Calculated properties

Formula; Theory; Binding energy [meV/Å²]; Spacing [Å]; Interface dipole [eV]
indium monoselenide/cadmium iodide heterobilayer; r2SCAN+rVV10; 10.2; 3.67; 0.0608